First-principles data

Crystal; System; Theory; Remark; Result
Si-O bond cleavage of the Si(C₂H₅)(CH₃)₂-OSiH₃ cluster for a silylated oxide or low-k film, via acid hydrolysis by H₃O⁺ in water; microsolvated by 3 additional H2O, c(etchant) = 1 mol/L, direct path without an adduct; PBE0-D3(BJ)/SMD//B3LYP-D4; "this method missed its lab check; probably too high, as the hydronium must stay beside the bond"; "Gibbs free energy barrier at 25 °C (largest rise from the reactants or any preceding minimum) 103.7 kJ mol⁻¹; log10 of the reaction rate per bond in 1/s from the Eyring equation at 25 °C with 1 M etchant -5.4"
acid-assisted Si–F hydrolysis of Si(OH)₃-F in water (acid: H₃O⁺); microsolvated with 1 extra H2O, 1 mol·L⁻¹ etchant, associative (via adduct); ωB97M-V/C-PCM//B3LYP-D4; "this method missed its lab check; with so few waters the barrier may be far off"; "Gibbs free energy barrier at 25 °C (largest rise from the reactants or any preceding minimum) 106.7 kJ mol⁻¹; log10 of the reaction rate per bond in 1/s from the Eyring equation at 25 °C with 1 M etchant -5.9"
aqueous cleavage of the Si-O bond of Si(OH)3-OAs(OH)2 (a cluster model of arsenic-doped oxide) by two HF; 3 additional explicit water molecules, 1 M preassociated etchant, associative pathway; PBE0-D3(BJ)/SMD//B3LYP-D4; this method missed its lab check; "Gibbs free energy barrier at 25 °C (largest rise from the reactants or any preceding minimum) 55.9 kJ mol⁻¹; decadic logarithm of the Eyring–Polanyi rate per bond in s⁻¹ at 25 °C with the pre-formed etchant complex at 1 mol dm⁻³ 3.0"
cleavage of the Ti-O bond in Ti(OH)₃-OSi(OH)₃ (a model cluster for Ti silicate) by aqueous H₃PO₄; 3 additional explicit water molecules, 1 M etchant, pathway in which the metal first binds the incoming group; LC-ωPBE-D3(BJ)/SMD//B3LYP-D4; "this method missed its lab check; the metal has fewer neighbors than in many solids, so may react far more easily than its film; the metal may hold too few waters; ωB97M-V's barriers on metals are below measured ones; forms with a further bridge, which can be much lower, were left out"; "Gibbs free energy barrier at 25 °C (largest rise from the reactants or any preceding minimum) 42.5 kJ mol⁻¹; log10 of the reaction rate per bond in 1/s from the Eyring equation at 25 °C with 1 M etchant 5.3"
the aqueous oxidation of the Si-Si bond of Si(SiH3)(OH)2-SiH3 (a cluster model of silicon) by H2O2; 2 further explicit waters, etchant at 1 mol/L, multistep oxidation; ωB97M-V/C-PCM//B3LYP-D4; this method missed its lab check; "Gibbs free energy barrier at 25 °C (largest rise from the reactants or any preceding minimum) 90.8 kJ mol⁻¹; log10 of the reaction rate per bond in 1/s from the Eyring equation at 25 °C with 1 M etchant -3.1"
wet-etch step in which HCl in water breaks the In-O bond of the In₂O₃ cluster model InCl₂(H₂O)-OIn(OH)₂(H₂O); etchant conc. 1 M, its parts pre-associated, 3 added explicit waters, alternate to the lowest path located, metal takes up the entering group first; r2SCAN-D4/SMD//B3LYP-D4; "this method missed its lab check; the metal has fewer neighbors than in many solids, so may react far more easily than its film; the metal may hold too few waters; ωB97M-V's barriers on metals are below measured ones; forms with a further bridge, which can be much lower, were left out"; Gibbs free energy barrier at 25 °C (largest rise from the reactants or any preceding minimum) 38.6 kJ mol⁻¹
the aqueous oxidation of the Si-Sb bond of SiH2(OH)-SbH2 (a cluster model of antimony-doped silicon) by H2O2 with HCl; 3 further explicit waters, etchant at 1 mol/L, its parts already together, multistep oxidation; ωB97M-V/C-PCM//B3LYP-D4; "this method missed its lab check; probably too high, as this functional overestimates saddles with a long O-O bond"; "Gibbs free energy barrier at 25 °C (largest rise from the reactants or any preceding minimum) 95.6 kJ mol⁻¹; decadic logarithm of the Eyring–Polanyi rate per bond in s⁻¹ at 25 °C with the pre-formed etchant complex at 1 mol dm⁻³ -4.0"
rupture of the Si–N linkage of Si(OH)F₂-NHSiH₃, a molecular model of silicon nitride, by HF together with HCl in aqueous medium; 3 additional explicit water molecules, 1 M preassociated etchant, alternative associative pathway, not the lowest path found; DLPNO-CCSD(T)/CBS//B3LYP-D4 plus ωB97M-V/SMD solvation; "this method missed its lab check; rough, as a constrained structure stands in for a saddle; ωB97M-V's Si-N barriers are far below those from measured etch rates"; Gibbs free energy barrier at 25 °C (largest rise from the reactants or any preceding minimum) 48.4 kJ mol⁻¹
scission of the Si-O bond of Si(CH₂CH₂CF₃)(CH₃)₂-OSiH₃ by water in aqueous medium, with Si(CH₂CH₂CF₃)(CH₃)₂-OSiH₃ a cluster model of a silylated oxide or low-k film; 3 additional explicit water molecules, pure water, associative mechanism; ωB97M-V/C-PCM//B3LYP-D4; this method missed its lab check; "Gibbs free energy barrier at 25 °C (largest rise from the reactants or any preceding minimum) 149.0 kJ mol⁻¹; log10(k_Eyring/s⁻¹) per bond at 25 °C in pure water -13.3"
H₃O⁺-assisted cleavage of the Si-Si bond in the silicon model cluster SiH(OH)₂-SiH₃ by HF in water; 3 additional explicit water molecules, 1 M preassociated etchant, alternative associative pathway, not the lowest path found; PBE0-D3(BJ)/SMD//B3LYP-D4; this method missed its lab check; Gibbs free energy barrier at 25 °C (largest rise from the reactants or any preceding minimum) 102.3 kJ mol⁻¹
scission of the B–O bond in the borosilicate glass model cluster B(OH)F-OSi(OH)₃ by aqueous H₂F₃⁻; 3 additional explicit water molecules, 1 M etchant, associative mechanism; r2SCAN-D4/SMD//B3LYP-D4; "this method missed its lab check; rough, as its top isn't a saddle"; "ΔG‡(25 °C, largest rise from reactants or any earlier minimum, incl. off-path) 40.5 kJ mol⁻¹; log10 of the reaction rate per bond in 1/s from the Eyring equation at 25 °C with 1 M etchant 5.7"
aqueous Hf(OH)₃-OHf(OH)₃ + F⁻ reaction (Hf–O cleavage, HfO₂ cluster model); 4 additional explicit water molecules, 1 M etchant, pathway in which the metal first binds the incoming group; ωB97M-V/SMD//B3LYP-D4; "this method missed its lab check; the metal has fewer neighbors than in many solids, so may react far more easily than its film; the metal may hold too few waters; ωB97M-V's barriers on metals are below measured ones; forms with a further bridge, which can be much lower, were left out"; "Gibbs free energy barrier at 25 °C (largest rise from the reactants or any preceding minimum) 57.4 kJ mol⁻¹; log10 of the reaction rate per bond in 1/s from the Eyring equation at 25 °C with 1 M etchant 2.7"
aqueous Ga(OH)₂(H₂O)-OGa(OH)₂(H₂O) + F⁻ reaction (Ga–O cleavage, Ga₂O₃ cluster model); 3 additional explicit water molecules, 1 M etchant, pathway in which the metal first binds the incoming group; r2SCAN-D4/SMD//B3LYP-D4; "this method missed its lab check; the metal has fewer neighbors than in many solids, so may react far more easily than its film; the metal may hold too few waters; ωB97M-V's barriers on metals are below measured ones; forms with a further bridge, which can be much lower, were left out"; "Gibbs free energy barrier at 25 °C (largest rise from the reactants or any preceding minimum) 22.1 kJ mol⁻¹; log10 of the reaction rate per bond in 1/s from the Eyring equation at 25 °C with 1 M etchant 8.9"
H₃O⁺-assisted cleavage of the Ge–O bond by HF in water for the Ge(OGeH₃)(OH)₂-OGeH₃ cluster model of GeO₂; 3 additional explicit water molecules, 1 M preassociated etchant, alternative associative pathway, not the lowest path found; LC-ωPBE-D3(BJ)/SMD//B3LYP-D4; this method missed its lab check; Gibbs free energy barrier at 25 °C (largest rise from the reactants or any preceding minimum) 38.4 kJ mol⁻¹
Si-O bond breaking by the H₃PO₄/H₃O⁺ pair in the water-solvated Si(CH₃)(OH)₂-OSi(OH)₃ cluster model of a low-dielectric-constant organosilicate; 3 additional explicit water molecules, 1 M preassociated etchant, associative pathway; ωB97M-V/C-PCM//B3LYP-D4; this method missed its lab check; "Gibbs free energy barrier at 25 °C (largest rise from the reactants or any preceding minimum) 79.8 kJ mol⁻¹; decadic logarithm of the Eyring–Polanyi rate per bond in s⁻¹ at 25 °C with the pre-formed etchant complex at 1 mol dm⁻³ -1.2"
the aqueous cleavage of the Ge-Ge bond of GeH2(GeH3)-GeH3 (a cluster model of germanium) by HF2⁻; 4 further explicit waters, etchant at 1 mol/L, direct path with no adduct; LC-ωPBE-D3(BJ)/SMD//B3LYP-D4; "this method missed its lab check; rough, as its top isn't a saddle; ωB97M-V's barriers for Ge and SiGe are far above those from measured etch rates"; "Gibbs free energy barrier at 25 °C (largest rise from the reactants or any preceding minimum) 161.3 kJ mol⁻¹; log10 of the reaction rate per bond in 1/s from the Eyring equation at 25 °C with 1 M etchant -15.5"
H₃O⁺-assisted cleavage of the Si–O bond by H₃PO₄ in water for the Si(OH)₃-OSiH₃ cluster model of SiO₂; 3 additional explicit water molecules, 1 M preassociated etchant, alternative associative pathway, not the lowest path found; r2SCAN-D4/SMD//B3LYP-D4; this method missed its lab check; Gibbs free energy barrier at 25 °C (largest rise from the reactants or any preceding minimum) 77.9 kJ mol⁻¹
NH₃-mediated Si–N bond hydrolysis in Si(CH₃)₂(NH₂)–NHSiH₃ (SiCN cluster model) in water; 3 additional explicit water molecules, 1 M etchant, associative mechanism; LC-ωPBE-D3(BJ)/SMD//B3LYP-D4; "this method missed its lab check; ωB97M-V's Si-N barriers are far below those from measured etch rates"; "Gibbs free energy barrier at 25 °C (largest rise from the reactants or any preceding minimum) 83.9 kJ mol⁻¹; log10 of the reaction rate per bond in 1/s from the Eyring equation at 25 °C with 1 M etchant -1.9"
aqueous cleavage of the Si-O bond of SiH(SiH3)2-OH (a cluster model of silicon) by acid hydrolysis with H3O⁺; 3 additional explicit water molecules, 1 M etchant, associative mechanism; PBE0-D3(BJ)/SMD//B3LYP-D4; "this method missed its lab check; probably too high, as the hydronium must stay beside the bond"; "Gibbs free energy barrier at 25 °C (largest rise from the reactants or any preceding minimum) 56.0 kJ mol⁻¹; log10 of the reaction rate per bond in 1/s from the Eyring equation at 25 °C with 1 M etchant 3.0"
oxidation of the Si-Si bond in the silicon cluster model Si(SiH₃)₂F-SiH₃ by H₂SO₅ in aqueous solution; cluster + 3 explicit waters, 1 mol dm⁻³ etchant as a preassociated complex, competing non-lowest path, single-step oxidation; LC-ωPBE-D3(BJ)/SMD//B3LYP-D4; this method missed its lab check; Gibbs free energy barrier at 25 °C (largest rise from the reactants or any preceding minimum) 123.3 kJ mol⁻¹
acid-promoted hydrolysis of the Zr–N linkage in Zr(OH)₃-NH₂, a molecular model of surface-oxidised zirconium nitride, by H₃O⁺ in the aqueous phase; 3 additional explicit water molecules, 1 M etchant, hydrolysis; LC-ωPBE-D3(BJ)/SMD//B3LYP-D4; "this method missed its lab check; the metal has fewer neighbors than in many solids, so may react far more easily than its film; the metal may hold too few waters; ωB97M-V's barriers on metals are below measured ones"; Gibbs free energy barrier at 25 °C (largest rise from the reactants or any preceding minimum) 54.6 kJ mol⁻¹
aqueous Si-O scission with OH⁻ as the etching species (Si(OH)₃-OSiH₃ cluster for SiO₂); 6 additional explicit water molecules, 1 M etchant, associative mechanism; LC-ωPBE-D3(BJ)/SMD//B3LYP-D4; this method missed its lab check; "Gibbs free energy barrier at 25 °C (largest rise from the reactants or any preceding minimum) 60.1 kJ mol⁻¹; log10 of the reaction rate per bond in 1/s from the Eyring equation at 25 °C with 1 M etchant 2.3"
aqueous cleavage of the Ga-O bond of Ga(OH)2(H2O)-OZn(OH)(H2O)2 (a cluster model of an oxide of In, Ga, Zn or Sn, such as IGZO or ITO) by OH⁻; 3 additional explicit water molecules, 1 M etchant, hydrolysis; PBE0-D3(BJ)/SMD//B3LYP-D4; "this method missed its lab check; the metal has fewer neighbors than in many solids, so may react far more easily than its film; the metal may hold too few waters; ωB97M-V's barriers on metals are below measured ones; forms with a further bridge, which can be much lower, were left out"; "Gibbs free energy barrier at 25 °C (largest rise from the reactants or any preceding minimum) 30.4 kJ mol⁻¹; log10 of the reaction rate per bond in 1/s from the Eyring equation at 25 °C with 1 M etchant 7.5"
aqueous cleavage of the Si-O bond of Si(OH)-O at a corner of the cube Si8O12, whose other corners bear H (a cluster model of SiO2) by water (helped by H3PO4); 3 additional explicit water molecules, 1 M etchant, associative mechanism; LC-ωPBE-D3(BJ)/SMD//B3LYP-D4; this method missed its lab check; "Gibbs free energy barrier at 25 °C (largest rise from the reactants or any preceding minimum) 91.1 kJ mol⁻¹; log10 of the reaction rate per bond in 1/s from the Eyring equation at 25 °C with 1 M etchant -3.2"
Al–Sb bond scission in AlCl₂(H₂O)-SbH₂, a molecular model of AlSb, via acidic hydrolysis with H₃O⁺ in water; explicit solvation +3 H2O, 1 M etchant, an alternative to the best path found, hydrolysis mechanism; ωB97M-V/C-PCM//B3LYP-D4; "this method missed its lab check; the metal has fewer neighbors than in many solids, so may react far more easily than its film; the metal may hold too few waters; ωB97M-V's barriers on metals are below measured ones"; Gibbs free energy barrier at 25 °C (largest rise from the reactants or any preceding minimum) 49.2 kJ mol⁻¹
reaction of SiH₃-SiH₃ with H2O in water breaking the Si-Si bond (Si cluster model); in neat water with 2 additional explicit waters, direct route without adduct formation; PBE0-D3(BJ)/SMD//B3LYP-D4; this method missed its lab check; "Gibbs free energy barrier at 25 °C (largest rise from the reactants or any preceding minimum) 141.5 kJ mol⁻¹; log10(k_Eyring/s⁻¹) per bond at 25 °C in pure water -12.0"
HF-assisted oxidation by H₂O₂ in water of the Ge-Si bond in a Ge(OH)₃-SiH₃ cluster representing SiGe; alternative pathway (not the lowest found), stepwise oxidation, +3 explicit H2O, 1 M etchant preassociated; LC-ωPBE-D3(BJ)/SMD//B3LYP-D4; "this method missed its lab check; rough, as a constrained structure stands in for a saddle; ωB97M-V's barriers for Ge and SiGe are far above those from measured etch rates"; Gibbs free energy barrier at 25 °C (largest rise from the reactants or any preceding minimum) 105.0 kJ mol⁻¹
breaking of the silicon-silicon bond in SiH₂(SiH₃)-SiH₃ (a molecular model of silicon) by the HF₂⁻ ion in water; no extra explicit waters, [etchant] = 1 mol/L, by an associative mechanism; ωB97M-V/C-PCM//B3LYP-D4; "this method missed its lab check; with so few waters the barrier may be far off"; "Gibbs free energy barrier at 25 °C (largest rise from the reactants or any preceding minimum) 75.1 kJ mol⁻¹; log10 of the reaction rate per bond in 1/s from the Eyring equation at 25 °C with 1 M etchant -0.4"
aqueous Si(OH)₂F-OSi(OH)₃ + F⁻ reaction (Si–O cleavage, SiO₂ cluster model); 4 additional explicit water molecules, 1 M etchant, associative mechanism; PBE0-D3(BJ)/SMD//B3LYP-D4; this method missed its lab check; "Gibbs free energy barrier at 25 °C (largest rise from the reactants or any preceding minimum) 65.7 kJ mol⁻¹; log10 of the reaction rate per bond in 1/s from the Eyring equation at 25 °C with 1 M etchant 1.3"
the aqueous oxidation of the Si-Si bond of SiHF2-SiH3 (a cluster model of silicon) by H2O2 with NH3; 3 further explicit waters, etchant at 1 mol/L, its parts already together, multistep oxidation; PBE0-D3(BJ)/SMD//B3LYP-D4; this method missed its lab check; "Gibbs free energy barrier at 25 °C (largest rise from the reactants or any preceding minimum) 32.0 kJ mol⁻¹; decadic logarithm of the Eyring–Polanyi rate per bond in s⁻¹ at 25 °C with the pre-formed etchant complex at 1 mol dm⁻³ 7.2"
the aqueous oxidation of the Ge-Ge bond of GeH(GeH3)(OH)-GeH3 (a cluster model of germanium) by H2SO5; 3 further explicit waters, etchant at 1 mol/L, its parts already together, multistep oxidation; ωB97M-V/SMD//B3LYP-D4; "this method missed its lab check; B3LYP-D4 and ωB97M-V disagree, so the saddle may be misplaced; probably too high, as this functional overestimates saddles with a long O-O bond; ωB97M-V's barriers for Ge and SiGe are far above those from measured etch rates"; "Gibbs free energy barrier at 25 °C (largest rise from the reactants or any preceding minimum) 104.0 kJ mol⁻¹; decadic logarithm of the Eyring–Polanyi rate per bond in s⁻¹ at 25 °C with the pre-formed etchant complex at 1 mol dm⁻³ -5.4"
the aqueous oxidation of the Si-Ge bond of SiH3-GeH3 (a cluster model of SiGe) by H2O2 with HF; 3 further explicit waters, etchant at 1 mol/L, its parts already together, an alternative to the lowest path found, one-step oxidation; ωB97M-V/SMD//B3LYP-D4; "this method missed its lab check; ωB97M-V's barriers for Ge and SiGe are far above those from measured etch rates"; Gibbs free energy barrier at 25 °C (largest rise from the reactants or any preceding minimum) 135.0 kJ mol⁻¹